Calculated properties

transition-state theory on optB88-vdW//r2SCAN+rVV10 gives the reaction C5H7O2* + H2O → Hacac + OH* at a full inhibitor layer of acetylacetone (enol) (bound by Hacac → C5H7O2* + ½ H2; 2.5 per nm²) on clean Ru(0001) (1.57 nm² supercell, gas pressure 10 Pa) (remark: r2SCAN+rVV10 missed its lab check on layers' densities and losses; a higher saddle may lie on the way; the loss may only thin the layer) a log10 of the site-normalised net rate (s⁻¹) at 150 °C, parallel reactions not considered of -1.7, a log10 of the site-normalised net rate (s⁻¹) at 250 °C, parallel reactions not considered of -0.9, a log10 of the site-normalised net rate (s⁻¹) at 350 °C, parallel reactions not considered of -0.7 and a log10 of the site-normalised net rate (s⁻¹) at 450 °C, parallel reactions not considered of -0.5.

r2SCAN with HSE06 band edges gives a tantalum substitutional on gallium in indium gallium zinc oxide (space group R3m) (chemical potentials referenced to the elemental phases) (remark: not checked against measurements) a defect formation enthalpy with the Fermi energy at midgap of -3.86 eV and a most stable charge state with the Fermi level at midgap of 2 e.

rev-vdW-DF2 predicts that cyclo[CH(SiH2)CHCHCHCH] adsorbed on Si-terminated TaSi2(10-12) has a net QTAIM charge on the adsorbate of -1.58 e, a ΔWF on adsorption, 1.53 nm² per adsorbate of -0.50 eV and an upper end of the adsorbate's harmonic vibrational spectrum of 3122 cm⁻¹.

transition-state theory on r2SCAN+rVV10 predicts that the reaction Sb (adatom) + As (top layer) → Sb (top layer) + As (adatom) (an adatom's exchange into the top layer) on clean Si(001)-2×1, with its top layer of As (2.36 nm² cell) (remark: not checked against measurements; a lower path may exist) has a log10 of the rate constant in s⁻¹ at 400 °C of 1.1, a log10 of the rate constant in s⁻¹ at 600 °C of 3.8, a log10 of the rate constant in s⁻¹ at 800 °C of 5.5 and a log10 of the rate constant in s⁻¹ at 1000 °C of 6.7.

rev-vdW-DF2//r2SCAN+rVV10 gives RuO₄ on AlN(0001) with 75% of top Al sites capped by NH₂ and 25% by NH₃ (not dissociated, surface concentration 1.00E14 cm-2) (remark: not checked against measurements; the gap nearly closes, so it's sensitive to the cell and method; the slab has an unscreened polarization field) an adsorption energy, defined as E(adsorbate/surface) − E(surface) − E(free adsorbate) of -0.42 eV.

RPBE on r2SCAN+rVV10 geometries predicts that one Rh atom on free-standing monolayer h-BN with a single B vacancy, at 2% biaxial tension (remark: the same calculation in r2SCAN+rVV10 missed its lab check) has a −ΔE_ads at the most stable site, relative to the free atom of 7.87 eV, an energy of the transition state for crossing the sheet, with the free atom as zero of -5.61 eV, an energy of the most strongly bound site measured from the adatom state on the pristine sheet of -7.14 eV and an energy at the through-sheet saddle point with respect to an adatom on the defect-free sheet of -4.88 eV.

harmonic transition-state theory on optB88-vdW//rev-vdW-DF2 gives SiHBr(a) → SiBr(a) + H(a) on the Si-terminated (101̄2) face of NbSi₂ (remark: the same calculation in rev-vdW-DF2 missed its lab check on barriers) a log10 kf(200 °C) in s⁻¹ of 13.0, a log10 kf(300 °C) in s⁻¹ of 13.0, a log10 kf(400 °C) in s⁻¹ of 13.1 and a log10 of the backward rate constant in site⁻¹ s⁻¹ at 300 °C and unit coverages of 9.2.

binary-encounter-Bethe (BEB) theory on Hartree-Fock orbitals with an ωB97M-V threshold gives gaseous GeH2Br2 (name: dibromogermane) (remark: not checked against measurements) a total electron-impact ionization cross section at 12 eV of 0.350 Å², a total electron-impact ionization cross section at 15 eV of 2.15 Å², a total electron-impact ionization cross section at 20 eV of 5.29 Å², a total electron-impact ionization cross section at 30 eV of 9.07 Å², a total electron-impact ionization cross section at 50 eV of 11.6 Å² and a total electron-impact ionization cross section at 70 eV of 11.7 Å².

harmonic transition-state theory on rev-vdW-DF2 predicts that the elementary step PH₂* → PH* + H* on β-Mo₂N(001) (Mo/N termination) (remark: this method missed its lab check on barriers; the saddle is mainly another motion than the bond's breaking) has a log10 kf(200 °C) in s⁻¹ of 12.6, a log10 kf(300 °C) in s⁻¹ of 12.7 and a log10 kf(400 °C) in s⁻¹ of 12.7.

HSE06-D3(BJ)//r2SCAN+rVV10 predicts that the reaction HfI4 → HfI4* (between the inhibitors) at a full inhibitor layer of (dimethylamino)trimethylsilane (bound by SiMe3(NMe2) + H* → SiC3H9* + C2H7N; 2.5 per nm²), less one molecule per cell, on amorphous HfO₂ with 6.7×10¹⁴ OH/cm² (surface cell area 1.19 nm²) (remark: not checked against measurements; one patch of a glass that a learned potential made) has a reaction energy to the adsorbed products, relative to the separated reactants of -2.76 eV.

optB88-vdW//rev-vdW-DF2 predicts that MoCl₅* → MoCl₄* + Cl* on Mo(110) precovered with 3.6 C₂H₅/nm² (supercell area of 1.12 nm²) (remark: the same calculation in rev-vdW-DF2 missed its lab check on clean surfaces' barriers; the clean surface's value is doubtful; only an estimate, as no saddle converged; further bonds break past the saddle) has a coverage-induced shift of the transition-state energy from its clean-surface value, both relative to the gas phase of 0.59 eV.

r2SCAN+rVV10 on rev-vdW-DF2 geometries gives an ordered monolayer of the thiol C4H10S (R-SH → RS* + H*, R = butyl, H* on a surface anion) on bare monoclinic WO3(001) (remark: this kind of calculation missed its lab check; at one density or more, protons moved, so the layer isn't quite the equation's product) an energetically most favourable coverage on a per-molecule basis, of 1.84 and 3.69 of 1.84 molecules/nm².

PBEsol predicts that the band of the symmetric C-H stretch of CH3 bonded to C (3 modes per cell) at the reacting site before the step O-H* + O-Hf(NEtMe)3* → (O)2Hf(NEtMe)2* + HNEtMe (earlier: Hf(NEtMe)4 binds at O-H and loses NEtMe as HNEtMe) on amorphous SiO2 with 4.1 OH per nm² (1.5 nm² cell) (remark: one small patch, and a learned potential made the glass) has an average length of the stretching bonds of 1.105 angstrom.

rev-vdW-DF2 predicts that the reaction Al(C2H5)2Br* → Al(C2H5)Br* + C2H5* on Al-terminated γ-TiAl(110) (remark: this method puts whole depositions too far uphill) has an energy of reaction with all species adsorbed separately of -0.04 eV.

transition-state theory on r2SCAN+rVV10 predicts that the reaction [C4H9S]* + Ru(tmm)(CO)3 → [C4H9S]Ru(tmm)(CO)2* + CO (Ru(tmm)(CO)3 = tricarbonyl(trimethylenemethane)ruthenium) at a full inhibitor layer of butanethiol (bound by BuSH → C4H9S* + H*; 5.1 per nm²), less one molecule per cell, on bare (001) face of TiSi₂ in the C54 structure (Strukturbericht notation) (1.57 nm² supercell, gas pressure 10 Pa) (remark: not checked against measurements; a higher saddle may lie on the way; an unconfirmed saddle; other bonds change too; the slab has a lower form; with estimated vibrations) has a log10 of the site-normalised net rate (s⁻¹) at 150 °C, parallel reactions not considered of -19.0, a log10 of the site-normalised net rate (s⁻¹) at 250 °C, parallel reactions not considered of -15.8 and a log10 of the site-normalised net rate (s⁻¹) at 350 °C, parallel reactions not considered of -13.6.

LAK on r2SCAN geometries predicts that an O atom (bonded to 1 In and 2 Zn; 3.73 Å from the defect) at interstitial H (charge -1; as a hydroxyl; nearest metals Zn at 2.4 Å, Zn at 2.5 Å, In at 2.5 Å, Zn at 2.5 Å and In at 2.9 Å) in amorphous InGaZnO_x (In/Ga/Zn molar ratio 5/1/6) (remark: such values missed their lab check; a learned potential made the glass; metals trap two of the electrons, and in HSE06 such forms are almost never as stable as charge +1; includes a lasting rearrangement of the glass) has an oxygen-17 quadrupolar coupling C_Q of 3.93 MHz.

PBEsol predicts that Ru segregant at the Al-terminated Cu(111)/α-Al₂O₃(0001) coincidence interface (one solute per 0.72 nm² of interface, lattice-matched at 13:4 surface cells with a 13.9° twist, mismatch strain of -4.2% and -4.2% taken up by Al₂O₃) (remark: the same calculation in r2SCAN missed its lab check; an idealized interface, with no sites tried inside the Al2O3; the cell's two interfaces act on each other across the thin layer; the fracture surfaces are metastable) has a change in Griffith work of interfacial separation per solute atom (Rice-Wang, negative if embrittling), solute on the copper fracture surface of -0.02 eV.

rev-vdW-DF2 gives the reaction CHC* → CH* + C* on Al-terminated RuAl(100) (remark: this method missed its lab check) an intrinsic activation energy of the surface step, from the adsorbed reactant of 1.72 eV.

rev-vdW-DF2//r2SCAN+rVV10 predicts that the etch reaction HfF4(s) + HI(g) → HfF3I(g) + HF(g) of bulk solid HfF₄ (space group C2/c) (remark: only r2SCAN+rVV10 has a lab check's verdict) has an energy change of the overall reaction per etched atom of 2.34 eV.

r2SCAN-D4//ωB97X-D3(BJ) predicts that the gas-phase dissociative electron attachment e⁻ + SCl2 → SCl + Cl⁻ (remark: not checked against measurements) has an Eth (thermochemical, 0 K) of -0.98 eV.

binary-encounter-Bethe (BEB) theory on Hartree-Fock orbitals with an ωB97M-V threshold gives gaseous GeMe(OH) (name: hydroxo(methyl)germanium) (remark: not checked against measurements) a Maxwellian electron-impact ionization rate coefficient at Te = 2 eV of 3.6e-16 m³/s, a Maxwellian electron-impact ionization rate coefficient at Te = 3 eV of 2.3e-15 m³/s, a Maxwellian electron-impact ionization rate coefficient at Te = 5 eV of 1.3e-14 m³/s and a Maxwellian electron-impact ionization rate coefficient at Te = 10 eV of 6.1e-14 m³/s.

TASK on r2SCAN+rVV10 geometries gives 2H-WS2 (P63/mmc) with Nb on 2% of the W sites (3.7×10²⁰ cm⁻³) (bulk layered crystal, periodic array of neutral dopants, at the undoped r2SCAN+rVV10 lattice, no spin-orbit coupling) (remark: not checked against measurements) a ΔEV on doping (host-core aligned) of 0.050 eV, a retained spectral weight at the valence band maximum (VBM) of 98 %, a Nb character at the top of the valence band of 2.3 %, a CBM shift upon doping, with host-core alignment of 0.017 eV, a spectral weight retained by the conduction band edge of 98 % and a proportion of the CBM wavefunction residing on Nb of 0.5 %.

ωB97M-V//ωB97X-D3(BJ) predicts that gaseous AsH(CF3) (name: hydrido(trifluoromethyl)arsenic) (remark: not checked against measurements) has a vertical ionisation energy (VIE) of 9.78 eV, an IE_ad (rearranged cation structure) of 8.77 eV, an EA_vert of 1.79 eV, an adiabatic electron affinity of 1.93 eV and a first VDE of the corresponding monoanion of 2.02 eV.

rev-vdW-DF2 predicts that Ti(CH₃CH(CH₃)OH)(NH)/TiN(100) (N/Ti-terminated) has a length of the C–O bond in the adsorbed state of 1.47 angstrom and a length of the Ti–N bond in the adsorbed state of 1.81 angstrom.